Computed values

We ran GGA-PBEsol on a (11-20)-oriented surface of AlGa3P2As2 [R3m] (7.9 Å thick layer) and found that its avg. NN distance rNN is 2.371 Å, its z_max − z_min of the slab's atomic positions is 6.605 Å and its shortest interatomic contact is 2.321 Å.

When the (11-20) surface of MgGeN2 [P3m1] (8.0 Å film) is calculated with GGA-PBEsol, the avg. NN distance rNN is 1.867 Å, the z_max − z_min of the slab's atomic positions is 6.917 Å and the shortest interatomic contact is 1.747 Å.

We ran GGA-PBEsol on the (010) surface of FeCoB2 [Pmc21] (3.9 Å film) and found that its avg. NN distance rNN is 1.859 Å, its z_max − z_min of the slab's atomic positions is 2.778 Å and its shortest interatomic contact is 1.689 Å.

We ran rev-vdW-DF2 on a sheet of SnGeS2 [P21/m] (1 layer) and found that its avg. NN distance rNN is 2.500 Å, its separation of the outermost nuclei along the surface normal is 8.271 Å, its unit cell dimension a is 3.866 Å and its unit-cell edge length b is 4.299 Å.

When an atomically thin sheet of ZnPbTe2 [P6_3mc] (3-layer-thick film) is calculated with PBE+D3(BJ), the avg. NN distance rNN is 2.762 Å, the separation of the outermost nuclei along the surface normal is 21.99 Å and the average layer-to-layer distance is 8.390 Å.

We ran GGA-PBE on a (11-20)-oriented surface of InCuO2 [P3m1] (7.0 Å thick layer) and found that its avg. NN distance rNN is 1.987 Å, its z_max − z_min of the slab's atomic positions is 5.610 Å and its shortest interatomic contact is 1.858 Å.

We ran GGA-PBE on a (001)-oriented surface of MnP-type IrSi (6.3 Å thick layer) and found that its avg. NN distance rNN is 2.384 Å, its z_max − z_min of the slab's atomic positions is 5.237 Å and its shortest interatomic contact is 2.375 Å.

We ran GGA-PBEsol on a (110)-oriented surface of schiavinatoite (BNbO4) (6.6 Å thick layer) and found that its avg. NN distance rNN is 1.573 Å, its z_max − z_min of the slab's atomic positions is 6.169 Å and its shortest interatomic contact is 1.467 Å.

We ran GGA-PBEsol on a (010)-oriented surface of InAl5As6 [Cm] (18.3 Å thick layer) and found that its avg. NN distance rNN is 2.463 Å, its z_max − z_min of the slab's atomic positions is 17.07 Å and its shortest interatomic contact is 2.425 Å.

When the (100) surface of HfSnO4 [Cmmm] (10.1 Å film) is calculated with DFT-LDA, the avg. NN distance rNN is 2.005 Å, the z_max − z_min of the slab's atomic positions is 9.244 Å and the shortest interatomic contact is 1.946 Å.

When a (110)-oriented surface of MoC [F-43m] (8.2 Å thick layer) is calculated with GGA-PBEsol, the avg. NN distance rNN is 1.958 Å, the z_max − z_min of the slab's atomic positions is 6.933 Å and the shortest interatomic contact is 1.915 Å.

We ran r2SCAN meta-GGA on the (10-10) surface of wurtzite AlP [P63mc] (16.7 Å film) and found that its avg. NN distance rNN is 2.335 Å, its z_max − z_min of the slab's atomic positions is 14.84 Å and its shortest interatomic contact is 2.241 Å.

We ran r2SCAN meta-GGA on a (11-20)-oriented surface of Cu2Ag [P-3m1] (5.4 Å thick layer) and found that its avg. NN distance rNN is 2.483 Å, its z_max − z_min of the slab's atomic positions is 4.299 Å and its shortest interatomic contact is 2.402 Å.

We ran DFT-LDA on the (100) surface of Rb2PdTe2 [Immm] (6.0 Å film) and found that its avg. NN distance rNN is 2.913 Å, its z_max − z_min of the slab's atomic positions is 4.401 Å and its shortest interatomic contact is 2.517 Å.

When a (010)-oriented surface of TiHfO4 [P2_1/m] (5.5 Å thick layer) is calculated with GGA-PBE, the avg. NN distance rNN is 1.869 Å, the z_max − z_min of the slab's atomic positions is 4.814 Å and the shortest interatomic contact is 1.791 Å.

When a (11-20)-oriented surface of FeCo [R-3m] (7.6 Å thick layer) is calculated with GGA-PBE, the avg. NN distance rNN is 2.423 Å, the z_max − z_min of the slab's atomic positions is 6.339 Å and the shortest interatomic contact is 2.366 Å.

When a (010)-oriented surface of MoW2GeSi5 [Cm] (6.9 Å thick layer) is calculated with GGA-PBE, the avg. NN distance rNN is 2.551 Å, the z_max − z_min of the slab's atomic positions is 5.104 Å and the shortest interatomic contact is 2.506 Å.

When a film, in (010) orientation, of AlGaInAs3 (film thickness ca. 10 Å, Miller indices {100} in the underlying tetragonal lattice, P substitution at the outermost As positions) is calculated with GGA-PBE, the avg. NN distance rNN is 2.464 Å, the separation of the outermost nuclei along the surface normal is 8.692 Å and the nearest-neighbour distance from a substitution site to the rest of the slab is 2.375 Å.

We ran GGA-PBE on the (001) surface of Sc2Pt [Pnma] (16.5 Å film) and found that its avg. NN distance rNN is 2.670 Å, its z_max − z_min of the slab's atomic positions is 15.11 Å and its shortest interatomic contact is 2.584 Å.

We ran GGA-PBEsol on a (10-10)-oriented surface of NiAs-type VP (10.7 Å thick layer) and found that its avg. NN distance rNN is 2.332 Å, its z_max − z_min of the slab's atomic positions is 9.819 Å and its shortest interatomic contact is 2.285 Å.

When a (0001)-oriented surface of Rh3W [P6_3/mmc] (10.8 Å thick layer) is calculated with GGA-PBEsol, the avg. NN distance rNN is 2.602 Å, the z_max − z_min of the slab's atomic positions is 8.644 Å and the shortest interatomic contact is 2.582 Å.

When the (11-20) surface of Nb3VN4 [P-6m2] (4.4 Å film) is calculated with GGA-PBE, the avg. NN distance rNN is 2.058 Å, the z_max − z_min of the slab's atomic positions is 2.797 Å and the shortest interatomic contact is 1.963 Å.

When a sheet of NbMoSe4 [Pmma] (4 layers) is calculated with PBE+D3(BJ), the avg. NN distance rNN is 2.549 Å.

When a (11-20)-oriented surface of ZnMgO2 [R3m] (6.5 Å thick layer) is calculated with r2SCAN meta-GGA, the avg. NN distance rNN is 1.900 Å, the z_max − z_min of the slab's atomic positions is 4.840 Å and the shortest interatomic contact is 1.849 Å.

We ran GGA-PBE on the (11-20) surface of Y3C2I [P-3m1] (5.6 Å film) and found that its avg. NN distance rNN is 2.506 Å, its z_max − z_min of the slab's atomic positions is 4.716 Å and its shortest interatomic contact is 2.238 Å.

We ran r2SCAN meta-GGA on a (100)-oriented surface of rutile VO2 [P4_2/mnm] (6.8 Å thick layer) and found that its avg. NN distance rNN is 1.832 Å, its z_max − z_min of the slab's atomic positions is 6.464 Å and its shortest interatomic contact is 1.774 Å.

We ran r2SCAN meta-GGA on a (110)-oriented surface of TaC [F-43m] (17.0 Å thick layer) and found that its avg. NN distance rNN is 2.059 Å, its z_max − z_min of the slab's atomic positions is 15.41 Å and its shortest interatomic contact is 2.009 Å.

When the (001) surface of Ni2Cu3 [C2/m] (11.8 Å film) is calculated with r2SCAN meta-GGA, the avg. NN distance rNN is 2.435 Å, the z_max − z_min of the slab's atomic positions is 10.79 Å and the shortest interatomic contact is 2.375 Å.

When the (110) surface of zinc-blende BP [F-43m] (9.6 Å film) is calculated with GGA-PBE, the avg. NN distance rNN is 1.933 Å, the z_max − z_min of the slab's atomic positions is 8.305 Å and the shortest interatomic contact is 1.894 Å.

We ran GGA-PBEsol on a (110)-oriented surface of Heusler Ga2IrLi (8.5 Å thick layer) and found that its avg. NN distance rNN is 2.564 Å, its z_max − z_min of the slab's atomic positions is 7.613 Å and its shortest interatomic contact is 2.482 Å.

When a sheet of Bi2Sb2SeTe5 [Cm] (1 layer) is calculated with PBE+D3(BJ), the avg. NN distance rNN is 3.024 Å, the separation of the outermost nuclei along the surface normal is 7.500 Å, the unit cell dimension a is 4.253 Å and the unit-cell edge length b is 7.364 Å.

When a (010)-oriented surface of AlGaLi2O4 [C2/m] (5.7 Å thick layer) is calculated with GGA-PBEsol, the avg. NN distance rNN is 1.862 Å, the z_max − z_min of the slab's atomic positions is 4.589 Å and the shortest interatomic contact is 1.752 Å.